{"formula": "PdSi", "sg": "Pnma", "case": "structure type MnP, b < a < c, shear plane (010), shear direction [100], all other σ_ij = 0", "xc": "r2SCAN meta-GGA", "initial shear modulus [GPa]": 82}
{"formula": "a free-standing (-111) film of 6 cation layers cut from monoclinic (P21/c) ZrO2", "case": "bare, doped with 1 Be for Zr and 1 O vacancy per 44 Å² cell, dopants in the second cation layer", "xc": "PBEsol on r2SCAN+rVV10 geometries", "remark": "the same calculation in r2SCAN+rVV10 missed its lab check; includes a lasting rearrangement of the host; includes a move of the O vacancy to the surface", "Be segregation energy relative to the film center, negative when favorable [eV per Be]": -0.663}
{"formula": "the aqueous cleavage of the Ge-Ge bond of GeH2(GeH3)-GeH3 (a cluster model of germanium) by OH⁻", "case": "no further explicit waters, etchant at 1 mol/L, associative path", "xc": "PBE0-D3(BJ)/SMD//B3LYP-D4", "remark": "this method missed its lab check; the change with temperature is unreliable; with so few waters the barrier may be far off; ωB97M-V's barriers for Ge and SiGe are far above those from measured etch rates", "log10 k (Eyring, per bond, k in s⁻¹, 80 °C, 1 M etchant)": 2.3}
{"formula": "amorphous In-Ga-Zn oxide (In:Ga:Zn = 1:4:1)", "case": "Zn atom (bonded to 4 O; 3.58 Å from the defect) at interstitial H (charge -1; as H on metal; nearest metals Ga at 1.6 Å, Zn at 1.8 Å, Ga at 2.8 Å, Ga at 2.9 Å and In at 3.1 Å)", "xc": "HSE06 on r2SCAN geometries", "remark": "such values missed their lab check; a learned potential made the glass; usually not the lowest form at this charge; includes a lasting rearrangement of the glass", "⁶⁷Zn C_Q [MHz]": -23.7}
{"formula": "amorphous multicomponent oxide with In, Ga and Zn cations in a mole ratio of 2:1:1", "case": "O atom (bonded to 2 In and 1 Ga; 3.04 Å from the defect) at an O vacancy holding one H (charge -1; as H on metal; the missing O was bonded to 1 In, 2 Ga and 1 Zn; nearest metals Ga at 1.6 Å, Ga at 1.6 Å, Zn at 2.1 Å, In at 2.1 Å and In at 3.7 Å)", "xc": "HSE06 on r2SCAN geometries", "remark": "such values missed their lab check; a learned potential made the glass; it may ionize in a larger cell; metals trap two of the electrons, and in HSE06 such forms are almost never as stable as charge +1", "C_Q(¹⁷O) [MHz]": 4.33}
{"formula": "adsorbate-free Si₀.₅Ge₀.₅(100)-p(2×2) (buckled dimers)", "case": "etch step (*Ge)(*GeCl)(*Si)SiCl → (*Ge)(*Si)SiCl2 + *Ge (Cl moving from its neighbour; once the site has reacted with 1 Cl2), cell area 1.22 nm²", "xc": "transition-state theory on RPBE//r2SCAN+rVV10", "remark": "r2SCAN+rVV10 missed its lab check on barriers; one random arrangement of the alloy", "log10(k/s⁻¹) for barrier crossing at 25 °C": -8.8, "log10(k/s⁻¹) for barrier crossing at 250 °C": 0.5, "log10(k/s⁻¹) for barrier crossing at 600 °C": 5.5}
{"formula": "atomic F adsorbed on Al-terminated D023-ZrAl3(110)", "xc": "rev-vdW-DF2", "remark": "this method missed its lab check", "E_ads (negative if bound) [eV]": -5.79, "reaction energy of formation from gaseous HF and gaseous H₂ [eV]": -1.90}
{"formula": "β-Si₃N₄(0001) with 6.0 F per nm² and 6.0 NH per nm²", "case": "one impact of a neutral 25 eV Ar atom, normally incident, aimed 0.15 Å from H at height 0.7 Å and 0.52 Å from N at depth 0.2 Å, substrate temperature 0 K, depths relative to the highest substrate atom, negative above it", "xc": "r2SCAN molecular dynamics", "remark": "one trajectory, not a mean", "kinetic energy of the projectile at t = 1.2 fs [eV]": 25.03, "kinetic energy of the projectile at t = 7.1 fs [eV]": 24.96, "kinetic energy of the projectile at t = 13 fs [eV]": 23.98, "kinetic energy of the projectile at t = 19 fs [eV]": 18.74, "kinetic energy of the projectile at t = 26.7 fs [eV]": 9.04, "kinetic energy of the projectile at t = 27.6 fs [eV]": 8.09}
{"formula": "an O vacancy in a stack of monoclinic HfO2(010) between TiN(001) electrodes with 7.5 more O per nm²", "case": "7.1 Å from the electrode's outer plane at interface 1, in the monoclinic HfO2, at a site bonded to 4 Hf, 9.4×10¹³ per cm²", "xc": "r2SCAN meta-GGA", "remark": "one site in one model; only metastable here", "defect charge q for the Fermi level at that of the electrode [e]": 1, "ΔN_Bader of the electrode due to the defect (positive for electrons gained)": 0.34, "shortest distance between Hf atoms across the vacancy [Å]": 3.53}
{"formula": "the aqueous reaction Si(OH)3(SiH2CH3) + H2O2 → Si(OH)3(OSiH2CH3) + H2O", "case": "undissociated molecules at 1 mol/L in pure water, no explicit solvent", "xc": "LC-ωPBE-D3(BJ)/SMD//B3LYP-D4", "remark": "checked against only a few measurements", "reaction free energy at 25 °C [kJ mol⁻¹]": -548.1}
{"formula": "O_i near the SiO₂/4H-SiC(11̄00) interface", "case": "0.0 Å into the 4H-SiC from interface 2, bonded to 2 Si at charge +1, bonded to 2 Si at charge -2, Fermi level at the VBM of 4H-SiC, against O2 molecules", "xc": "HISS", "remark": "one site in one model; the defect moves or rebonds away from this site; not checked against measurements", "defect formation energy in charge state +1 [eV]": -0.84, "defect formation energy in charge state 0 [eV]": -0.86, "defect formation energy in charge state -2 [eV]": 5.40}
{"formula": "Nb₄N₃", "sg": "I4/mmm", "case": "vacancy-mediated Na diffusion, substituting for Nb, as a complex with a vacant Nb site", "xc": "PBEsol on r2SCAN geometries", "remark": "not checked against measurements", "solute–vacancy binding energy (positive = attractive) [eV]": -0.03}
{"formula": "gas-phase reaction W(SiMe3)Cl5 → WCl5 + SiMe3", "xc": "a collision-limit estimate on ωB97M(2)//PBE0-D3(BJ)", "remark": "not checked against measurements; spin-orbit coupling is treated only roughly", "maximum possible log10 k∞ at 200 °C, k∞ in s⁻¹": 2.3}
{"formula": "Ta₂C", "sg": "P3̄m1", "case": "interstitial Li atom", "xc": "r2SCAN meta-GGA", "remark": "not checked against measurements", "Li defect formation energy (reference: elemental bulk Li) [eV]": 3.72}
{"formula": "amorphous SiO₂ (4.1 F nm⁻²)", "case": "etch step (*O)SiF3 + Cl2(g) → *OCl + SiClF3(g) (Cl2 breaking the last Si-O back bond; once the site has reacted with 1 HF), initial bond lengths at one Si site: Si–F 1.56, 1.56, 1.57 Å, Si–O 1.60 Å, cell area 1.45 nm²", "xc": "transition-state theory on HSE06-D3(BJ)//r2SCAN+rVV10", "remark": "r2SCAN+rVV10 missed its lab check on barriers; a lower path may exist; one patch of a glass that a learned potential made; one site of one small amorphous model; the surface is metastable, as it has a lower form", "log10 of the reaction rate per free site (s⁻¹) from the gas at 1 Torr and 25 °C": -53.9, "log10 of the reaction rate per free site (s⁻¹) from the gas at 1 Torr and 250 °C": -29.8, "log10 of the reaction rate per free site (s⁻¹) from the gas at 1 Torr and 600 °C": -16.9, "log10(k/s⁻¹) from the adsorbed state at 25 °C": -47.3, "log10(k/s⁻¹) from the adsorbed state at 250 °C": -22.1}
{"formula": "amorphous phase of MgAl₂O₄", "case": "one N2 molecule, at one cell's bottleneck, in a ring of 3 Al, 2 Mg and 5 O atoms, centred 1.63 Å from the nearest atom of the undisturbed glass, closest contact N to O 2.28 Å", "xc": "r2SCAN+rVV10", "remark": "not checked against measurements; a learned potential made the glass; bonds of the glass change; a lower path may be missing; the gas is partly an ion, which semilocal DFT favours", "overall diffusion barrier along the optimal minimum-energy path (MEP) through the glass, referenced to the lowest-energy site [eV]": 2.93}
{"formula": "the aqueous equilibrium [Sb(H3SiO4)(OH)2] + H2O ⇌ [Sb(H2SiO4)(OH)2(H2O)]⁻ + H⁺", "case": "ligand, in any protonation state: silicate", "xc": "PBE0-D3(BJ)/SMD//B3LYP-D4 with 12 explicit outer waters", "remark": "the same calculation in ωB97M-V/SMD missed its lab check; the method's mean absolute error on like measurements is 2.2 log units", "acidity constant pK_a at 25 °C": 8.8}
{"formula": "a free-standing (10-10) film of 6 cation layers cut from wurtzite (P63mc) ZnO", "case": "2×1 cell, bare, doped with 1 In for Zn and 1 N for O per 34 Å² cell, dopants in the second cation layer", "xc": "r2SCAN+rVV10", "remark": "not checked against measurements", "average ECN of In": 4.0, "average In bond length [Å]": 2.089, "average Bader effective charge of In [e]": 1.72, "mean cation CN of N": 4, "average N bond length [Å]": 1.970, "average Bader effective charge of N [e]": -1.50}
{"formula": "the reaction CH3OH* → CH3O* + H* on Rh(111) precovered with 1.9 acac per nm²", "case": "1.57 nm² cell, acac: acetylacetonate", "xc": "rev-vdW-DF2", "remark": "this method missed its lab check on clean surfaces' barriers; the barrier may be too high, as the path starts above the reactants' lowest state; any barrier to entering the layer is left out", "transition-state energy referenced to the vapour-phase reactant [eV]": 0.14}
{"formula": "hydroxylated (0001) surface of hexagonal La₂O₃ with 10.0 OH groups per nm²", "case": "surface O atom (bonded to 2 La, and to Ti of the adsorbate; level with the adsorbate-free surface's top heavy atom; one of 2 alike) beside the adsorbed product of the step O-H* + O-Ti(NMe2)3* → (O)2Ti(NMe2)2* + HNMe2 (earlier: Ti(NMe2)4 binds at O-H and loses NMe2 as HNMe2), 0.83 nm⁻² coverage", "xc": "r2SCAN on r2SCAN+rVV10 geometries", "remark": "one of several forms of this termination; the surface is metastable, as it has a lower form; the product may have lower forms", "ground-state QTAIM charge of O [e]": -1.22}
{"formula": "Si(110), with one F on each top Si atom", "case": "etch step (*Si)(*SiF)SiF2 + HCl(g) → (*Si)SiClF2 + *SiHF (HCl breaking the Si-Si chain bond; once the site has reacted with 1 F2), 1.25 nm² cell", "xc": "HSE06-D3(BJ)//r2SCAN+rVV10 with a ωB97M-V cluster correction", "remark": "not checked against measurements", "adsorption energy of the pre-reaction complex (negative if exothermic) [eV]": -0.25, "ΔE_rxn from isolated reactants to product [eV]": -0.48}
{"formula": "amorphous GaZnO_x (Ga/Zn = 5/1)", "case": "O atom (bonded to 2 Ga and 1 Zn; 3.92 Å from the defect) at an O vacancy (charge 0; the missing O was bonded to 3 Ga; nearest metals Ga at 1.5 Å, Ga at 1.7 Å, Ga at 2.4 Å, Ga at 3.1 Å and Ga at 3.4 Å)", "xc": "LAK on r2SCAN geometries", "remark": "such values missed their lab check; a learned potential made the glass", "C_Q(¹⁷O) [MHz]": 4.85}
{"formula": "near-surface O out-diffusion in Ru(0001)", "case": "adsorbed oxygen at 15.7 atoms per nm² (9 per cell), only the most loosely bound atom below the surface, moving from its most favorable site between 2.15 and 4.3 Å deep to the most favorable one at most 2.15 Å deep", "xc": "rev-vdW-DF2 + harmonic transition-state theory", "remark": "not checked against measurements", "log₁₀ k (T = 200 °C, k in s⁻¹)": 0.0, "log₁₀ k (T = 300 °C, k in s⁻¹)": 2.3, "log₁₀ k (T = 400 °C, k in s⁻¹)": 3.9}
{"formula": "beta-Ga₂O₃", "sg": "C2/m", "case": "substitutional Ti impurity at the Ga site, charge 0, spin 1/2, on the Ga site with 6 O at a mean 2.00 Å, about Cs symmetry, nucleus: Ga with 6 O at 1.93 to 2.07 Å, 3.07 Å from the atom with the most spin, mean of 2 alike", "xc": "HSE06 hybrid DFT", "∫(ρ↑ − ρ↓) dV over the atom's Voronoi cell [electrons]": 0.007, "spin-up minus spin-down s occupation in the atom's PAW sphere [electrons]": 0.006, "p-orbital spin population in the atom's PAW sphere [electrons]": 0.001, "atomic d spin population ρ_d (PAW sphere) [electrons]": 0.001}
{"formula": "hexagonal GaN", "case": "substitutional S impurity at the N site paired with a substitutional O impurity at the N site, spin-polarized, total moment 1 μB at charge state +1 and 0 μB at charge state 0", "xc": "HSE06 hybrid DFT", "remark": "one charge is never the lowest (negative U); the pair isn't bound at some charges; one vibration describes it poorly; such barriers missed their lab check, and real ones can be far lower", "classical barrier for electron capture at charge state +1 (configuration-coordinate diagram) [eV]": 0.19, "classical barrier for hole capture at charge state 0 (configuration-coordinate diagram) [eV]": 0.97}
{"formula": "Mo(CH2CHCH2)Cp(CO)2 adsorbed on Mo(321) precovered with 1.8 CH2CHCH2 per nm²", "case": "supercell area of 1.67 nm²", "xc": "r2SCAN+rVV10//rev-vdW-DF2", "remark": "the same calculation in rev-vdW-DF2 missed its lab check on clean surfaces; the layer rearranges into a higher form than its reference, and a lower one may exist; an adsorbate's ring lies on the surface, and has nearly left its metal; the search may have missed a lower arrangement of the layer", "E_ads (negative if bound) [eV]": -5.85}
{"formula": "Fe dissolved interstitially in amorphous silicon nitride SiN:H with 20% H", "case": "charge q = 0, average of all cells", "xc": "r2SCAN meta-GGA", "remark": "the glass is a bond-switching model", "q_Bader(Fe) at the migration saddle [e]": 1.05, "total magnetisation at the diffusion saddle point [μB]": 3.5, "closest-atom distance from Fe in the transition-state configuration for migration [Å]": 1.82, "deformation energy of the glass at the diffusion transition state [eV]": 5.29}
{"formula": "amorphous InGaO_x (In/Ga = 1/2)", "case": "In atom (bonded to 5 O at 2.08 to 2.33 Å), quenched structure 7, no defects", "xc": "LAK on r2SCAN geometries", "remark": "such values missed their lab check, which had only other elements; a learned potential made the glass", "QCC C_Q for In-115 [MHz]": 307}
{"formula": "Cu_Al substitution at the (112)[11̄0] STGB in θ-CuAl₂", "case": "solute coverage of 1.21 nm⁻²", "xc": "DFT (PBEsol)", "remark": "not checked against measurements; may include another fault beside the boundary; a lower structure may exist", "E_seg at the most stable site vs. the same site type in bulk CuAl₂ (negative if bound) [eV]": -0.75}
{"formula": "ordered Hf₀.₅Zr₀.₅O₂", "sg": "Pc", "case": "substitutional Y impurity at the Zr site paired with a substitutional Ga impurity at the Hf site, polar orthorhombic phase, Hf and Zr in alternate (001) planes, charge -1, spin 1/2, about C1 symmetry, nucleus: Hf with 7 O at 2.03 to 2.29 Å, 2.29 Å from the atom with the most spin", "xc": "HSE06 hybrid DFT", "remark": "this charge is never the stable one; the isotropic part lacks core polarization", "smallest-magnitude principal value of the ¹⁷⁷Hf hyperfine tensor [MHz]": -14.3, "hafnium-177 hyperfine interaction tensor eigenvalue with the middle absolute value [MHz]": -15.1, "largest-magnitude principal value of the ¹⁷⁷Hf hyperfine tensor [MHz]": -16.3}
{"formula": "bare tetragonal SrTiO3(001), TiO2-ended", "case": "ordered monolayer of the thiol C8H18S (R-SH → RS* + H*, R = octyl, H* on a surface anion), 4.95 molecules per nm², 3 per cell", "xc": "optB88-vdW on rev-vdW-DF2 geometries", "remark": "this kind of calculation missed its lab check; such changes were mostly too negative; protons moved, so the layer isn't quite the equation's product", "vacuum level shift ΔE_vac on coating, excluding band bending [eV]": -0.27}
{"formula": "amorphous multicomponent oxide with In, Ga and Zn cations in a mole ratio of 2:1:3", "case": "O atom (bonded to 4 Zn; 3.73 Å from the defect) at an O vacancy holding two H (charge +2; as one H on metal and a hydroxyl; the missing O was bonded to 1 Ga and 3 Zn; nearest metals Zn at 1.9 Å, Zn at 2.0 Å, Zn at 2.3 Å, Ga at 3.1 Å and Zn at 3.4 Å)", "xc": "LAK on r2SCAN geometries", "remark": "such values missed their lab check; a learned potential made the glass", "C_Q(¹⁷O) [MHz]": -1.31}